Computed values

## glassy LaAlO3, reaction Al-O + H2O → Al-OH + H-O of one molecule with one Al-O bond, at one 1.71 Å bond picked for a low transition state, with the attacked Al bonded to 4 O, and the leaving O to 1 Al and 2 La at angles of 128° and 130° to the bond, with the molecule beside it, before it reacts
r2SCAN+rVV10 results
remark: a learned potential made the glass; other bonds change too
atoms-in-molecules (AIM) charge on the Al undergoing attack: 2.46 e
net Bader charge on the departing O: -1.59 e
net atomic charge of the molecule's O from Bader analysis: -1.38 e
atoms-in-molecules (AIM) net charge of the transferred hydrogen: 0.66 e

## glassy Al3O3N, reaction Al-N + NH3 → Al-NH2 + H-N of one molecule with one Al-N bond, at one 2.04 Å bond picked for a low transition state, with the attacked Al bonded to 1 O and 3 N, and the leaving N to 4 Al at angles of 107°, 110° and 112° to the bond, in the product
r2SCAN+rVV10 results
remark: a learned potential made the glass; other bonds change too
atoms-in-molecules (AIM) charge on the Al undergoing attack: 2.43 e
net Bader charge on the departing N: -2.00 e
net atomic charge of the molecule's N from Bader analysis: -1.72 e
atoms-in-molecules (AIM) net charge of the transferred hydrogen: 0.38 e